We ran r2SCAN+U on MnSnF6 [R-3] and found that its C11 is 36.8 GPa, its C12 is -11.3 GPa, its C13 is 18.7 GPa, its C33 is 63.3 GPa, its C44 is 36.9 GPa and its C14 is -17.8 GPa.